[ωB97M-V//ωB97X-D3(BJ)] gaseous YCp2Br, name: bromobis(cyclopentadienyl)yttrium: contribution of yttrium 4d atomic orbitals to the molecular orbital holding the excess electron in the relaxed anion = 52 %, contribution of yttrium 5s atomic orbitals to the molecular orbital holding the excess electron in the relaxed anion = 22 %, contribution of carbon 2p atomic orbitals to the molecular orbital holding the excess electron in the relaxed anion = 13 %, added-electron orbital character not attributable to occupied free-atom shells (geometry-optimized anion) = 13 %, r_rms of the extra electron's orbital in the relaxed anion = 2.3 Å